Formula  Symmetry  System  Theory  Mean electron mass [electron masses]
cubic Rb2SiF6  Fm-3m  +1% uniaxial strain along [001]  DFT-r2SCAN  0.54